DFT results

chalcopyrite magnesium silicon phosphide, neutral point defect Si_P, 32-atom cell, chemical potentials of the pure elements / DFT (r2SCAN) (remark: doubtful: it includes the strain energy of another functional's geometry) / formation energy: 2.28 eV